{"compound": "w-AlN", "system": "Li_Al–V_N complex, charge 0, spin 1/2, about Cs symmetry, nucleus: Al with 3 N at 1.82 to 1.84 Å, 3.45 Å from the atom with the most spin", "method": "DD-PBE0 on HSE06 geometries", "quadrupole coupling eQVzz/h of ²⁷Al [MHz]": 27.2, "net spin on the atom (in its Voronoi cell) [electrons]": 0.145}
{"compound": "α-Al2O3", "system": "Ta_i, charge +1, spin 1, about S6 symmetry, nucleus: Al with 6 O at 1.85 to 1.98 Å, 5.15 Å from the atom with the most spin, mean of 6 alike", "method": "HSE06", "quadrupole coupling eQVzz/h of ²⁷Al [MHz]": 2.39, "field-gradient asymmetry η": 0.80, "net spin on the atom (in its Voronoi cell) [electrons]": 0.000}